Calculated properties

Q: What does r²SCAN give for TaAl<sub>5</sub> (space group P6<sub>3</sub>22, No. 182)?
A: The tantalum 5d occupation number per atom is 4.5, the centroid of the occupied Ta 5d PDOS (E<sub>F</sub> = 0) is -1.69 eV, the aluminum 3p occupation number per atom is 2.1 and the centroid of the occupied Al 3p PDOS (E<sub>F</sub> = 0) is -3.84 eV.

Task: estimate the r2SCAN+rVV10 result for PbPdH<sub>2</sub>F<sub>8</sub> (space group C2/m, No. 12).
Answer: hydrogen 1s occupation number per atom 0.3, centre of gravity of the occupied H 1s states with respect to the top of the valence band -7.04 eV, fluorine 2p occupation number per atom 5.5 and centre of gravity of the occupied F 2p states with respect to the top of the valence band -3.29 eV

Q: What does r²SCAN give for rock-salt TbN?
A: The terbium 5d occupation number per atom is 1.5, the centre of gravity of the occupied Tb 5d states with respect to the top of the valence band is -2.00 eV, the nitrogen 2p occupation number per atom is 4.1 and the centre of gravity of the occupied N 2p states with respect to the top of the valence band is -1.80 eV.

Q: What does r²SCAN give for Ca2RhIr2 (space group Immm)?
A: The rhodium 4d occupation number per atom is 8.5, the centroid of the occupied Rh 4d PDOS (E<sub>F</sub> = 0) is -2.21 eV, the iridium 5d occupation number per atom is 8.2 and the centroid of the occupied Ir 5d PDOS (E<sub>F</sub> = 0) is -2.95 eV.

Q: What does r²SCAN give for ZrTa<sub>2</sub>Mn<sub>3</sub> (space group P4/mmm, No. 123)?
A: The zirconium 4d occupation number per atom is 3.2, the centroid of the occupied Zr 4d PDOS (E<sub>F</sub> = 0) is -2.01 eV, the tantalum 5d occupation number per atom is 4.0, the centroid of the occupied Ta 5d PDOS (E<sub>F</sub> = 0) is -2.50 eV, the manganese 3d occupation number per atom is 6.0 and the centroid of the occupied Mn 3d PDOS (E<sub>F</sub> = 0) is -1.47 eV.

Task: estimate the r²SCAN result for BaCo<sub>2</sub>P<sub>2</sub> (space group I4/mmm, No. 139).
Answer: barium 5p occupation number per atom 6.0, centroid of the occupied Ba 5p PDOS (E<sub>F</sub> = 0) -13.99 eV, cobalt 3d occupation number per atom 8.0, centroid of the occupied Co 3d PDOS (E<sub>F</sub> = 0) -2.32 eV, phosphorus 3p occupation number per atom 4.0 and centroid of the occupied P 3p PDOS (E<sub>F</sub> = 0) -4.27 eV

Task: estimate the r2SCAN+rVV10 result for BaSrIr<sub>2</sub>Si<sub>2</sub> (space group P4mm, No. 99).
Answer: barium 5p occupation number per atom 6.0, centroid of the occupied Ba 5p PDOS (E<sub>F</sub> = 0) -13.88 eV, iridium 5d occupation number per atom 8.2, centroid of the occupied Ir 5d PDOS (E<sub>F</sub> = 0) -3.47 eV, silicon 3p occupation number per atom 3.1 and centroid of the occupied Si 3p PDOS (E<sub>F</sub> = 0) -3.50 eV

Q: What does r2SCAN+rVV10 give for Cs<sub>2</sub>TlGeCl<sub>5</sub> (space group Cmc2<sub>1</sub>, No. 36)?
A: The cesium 5p occupation number per atom is 6.0, the centre of gravity of the occupied Cs 5p states with respect to the top of the valence band is -7.29 eV, the thallium 6s occupation number per atom is 1.9, the centre of gravity of the occupied Tl 6s states with respect to the top of the valence band is -3.85 eV, the thallium 6p occupation number per atom is 0.8 and the germanium 4s occupation number per atom is 1.9.

Task: estimate the r²SCAN result for ScMgTi (space group P4/nmm, No. 129).
Answer: scandium 3d occupation number per atom 2.0, centroid of the occupied Sc 3d PDOS (E<sub>F</sub> = 0) -1.04 eV, titanium 3d occupation number per atom 2.9 and centroid of the occupied Ti 3d PDOS (E<sub>F</sub> = 0) -1.12 eV

Task: estimate the r2SCAN+U result for Cu<sub>2</sub>CoTi<sub>3</sub>(PO<sub>4</sub>)<sub>6</sub> (space group P1, No. 1).
Answer: copper 3d occupation number per atom 9.2, centre of gravity of the occupied Cu 3d states with respect to the top of the valence band -4.84 eV, cobalt 3d occupation number per atom 7.1, centre of gravity of the occupied Co 3d states with respect to the top of the valence band -2.23 eV, titanium 3d occupation number per atom 1.9 and centre of gravity of the occupied Ti 3d states with respect to the top of the valence band -5.38 eV

Q: What does r²SCAN give for Ni<sub>12</sub>SiB<sub>5</sub> (space group Immm, No. 71)?
A: The nickel 3d occupation number per atom is 8.8, the centroid of the occupied Ni 3d PDOS (E<sub>F</sub> = 0) is -2.42 eV, the silicon 3p occupation number per atom is 3.2, the centroid of the occupied Si 3p PDOS (E<sub>F</sub> = 0) is -5.22 eV, the boron 2p occupation number per atom is 2.7 and the centroid of the occupied B 2p PDOS (E<sub>F</sub> = 0) is -5.47 eV.

Task: estimate the r²SCAN result for MgBe2TeO6 (space group C2/c).
Answer: tellurium 5s occupation number per atom 0.7, centre of gravity of the occupied Te 5s states with respect to the top of the valence band -9.59 eV, tellurium 5p occupation number per atom 1.3, centre of gravity of the occupied Te 5p states with respect to the top of the valence band -5.56 eV, oxygen 2p occupation number per atom 5.1 and centre of gravity of the occupied O 2p states with respect to the top of the valence band -2.75 eV

Q: What does r2SCAN+U give for Rb(UO<sub>2</sub>)<sub>2</sub>(C<sub>2</sub>O<sub>4</sub>)<sub>2</sub>(OH)·2H<sub>2</sub>O (space group P2<sub>1</sub>/m, No. 11)?
A: The hydrogen 1s occupation number per atom is 0.3, the centre of gravity of the occupied H 1s states with respect to the top of the valence band is -6.30 eV, the carbon 2p occupation number per atom is 1.8, the centre of gravity of the occupied C 2p states with respect to the top of the valence band is -6.22 eV, the oxygen 2p occupation number per atom is 4.6 and the centre of gravity of the occupied O 2p states with respect to the top of the valence band is -2.81 eV.

Task: estimate the r²SCAN result for K<sub>2</sub>Pb<sub>2</sub>Ti<sub>2</sub>O<sub>7</sub> (space group P-3, No. 147).
Answer: potassium 3p occupation number per atom 6.0, centre of gravity of the occupied K 3p states with respect to the top of the valence band -11.60 eV, lead 6s occupation number per atom 1.6, centre of gravity of the occupied Pb 6s states with respect to the top of the valence band -5.39 eV, lead 6p occupation number per atom 1.2 and centre of gravity of the occupied Pb 6p states with respect to the top of the valence band -2.19 eV

Q: What does r²SCAN give for Ca<sub>4</sub>Ga<sub>2</sub>Ge<sub>5</sub> (space group P2/m, No. 10)?
A: The gallium 4s occupation number per atom is 1.1, the centroid of the occupied Ga 4s PDOS (E<sub>F</sub> = 0) is -7.17 eV, the gallium 4p occupation number per atom is 2.6, the centroid of the occupied Ga 4p PDOS (E<sub>F</sub> = 0) is -3.11 eV, the germanium 4s occupation number per atom is 1.5 and the centroid of the occupied Ge 4s PDOS (E<sub>F</sub> = 0) is -8.26 eV.

Task: estimate the r²SCAN result for La<sub>2</sub>Pd<sub>5</sub>Pt (space group Pbam, No. 55).
Answer: lanthanum 5d occupation number per atom 2.2, centroid of the occupied La 5d PDOS (E<sub>F</sub> = 0) -3.05 eV, lanthanum 4f occupation number per atom 0.3, centroid of the occupied La 4f PDOS (E<sub>F</sub> = 0) -2.42 eV, palladium 4d occupation number per atom 9.3 and centroid of the occupied Pd 4d PDOS (E<sub>F</sub> = 0) -2.64 eV

Q: What does r2SCAN+rVV10 give for TiSbS<sub>3</sub> (space group Pnma, No. 62)?
A: The titanium 3d occupation number per atom is 2.7, the centroid of the occupied Ti 3d PDOS (E<sub>F</sub> = 0) is -2.88 eV, the antimony 5s occupation number per atom is 1.8, the centroid of the occupied Sb 5s PDOS (E<sub>F</sub> = 0) is -9.43 eV, the antimony 5p occupation number per atom is 2.4 and the sulfur 3p occupation number per atom is 4.6.

Q: What does r²SCAN give for SrCa<sub>2</sub>Zn<sub>4</sub> (space group Immm, No. 71)?
A: The zinc 3d occupation number per atom is 10 and the centroid of the occupied Zn 3d PDOS (E<sub>F</sub> = 0) is -7.36 eV.

Task: estimate the r2SCAN+rVV10 result for Hg3TiO2F6 (space group R-3m).
Answer: mercury 5d occupation number per atom 9.8, centre of gravity of the occupied Hg 5d states with respect to the top of the valence band -4.99 eV, titanium 3d occupation number per atom 1.8, centre of gravity of the occupied Ti 3d states with respect to the top of the valence band -5.43 eV, oxygen 2p occupation number per atom 5.1 and centre of gravity of the occupied O 2p states with respect to the top of the valence band -2.54 eV

Q: What does r2SCAN+U+rVV10 give for Li6TiI8 (lithium titanium iodide) (space group R-3m)?
A: The titanium 3d occupation number per atom is 2.7, the centre of gravity of the occupied Ti 3d states with respect to the top of the valence band is -0.85 eV, the iodine 5p occupation number per atom is 5.6 and the centre of gravity of the occupied I 5p states with respect to the top of the valence band is -2.70 eV.

Task: estimate the r²SCAN result for YScNiIr (space group F-43m, No. 216).
Answer: iridium 5d occupation number per atom 8.1 and centroid of the occupied Ir 5d PDOS (E<sub>F</sub> = 0) -2.94 eV

Q: What does r²SCAN give for YAuZn<sub>2</sub> (space group Cmcm, No. 63)?
A: The yttrium 4d occupation number per atom is 2.5, the centroid of the occupied Y 4d PDOS (E<sub>F</sub> = 0) is -2.36 eV, the gold 5d occupation number per atom is 9.6, the centroid of the occupied Au 5d PDOS (E<sub>F</sub> = 0) is -5.11 eV, the zinc 3d occupation number per atom is 10 and the centroid of the occupied Zn 3d PDOS (E<sub>F</sub> = 0) is -7.41 eV.

Task: estimate the r²SCAN result for ZrTi<sub>2</sub>InC (space group P4/mmm, No. 123).
Answer: zirconium 4d occupation number per atom 3.1, centroid of the occupied Zr 4d PDOS (E<sub>F</sub> = 0) -2.46 eV, titanium 3d occupation number per atom 2.8, centroid of the occupied Ti 3d PDOS (E<sub>F</sub> = 0) -1.97 eV, indium 5s occupation number per atom 1.2 and centroid of the occupied In 5s PDOS (E<sub>F</sub> = 0) -6.47 eV

Q: What does r²SCAN give for Y<sub>6</sub>CrSi<sub>2</sub>S<sub>14</sub> (space group P1, No. 1)?
A: The yttrium 4d occupation number per atom is 1.7, the chromium 3d occupation number per atom is 4.8, the centre of gravity of the occupied Cr 3d states with respect to the top of the valence band is -2.43 eV, the silicon 3p occupation number per atom is 2.2, the sulfur 3p occupation number per atom is 4.7 and the centre of gravity of the occupied S 3p states with respect to the top of the valence band is -4.14 eV.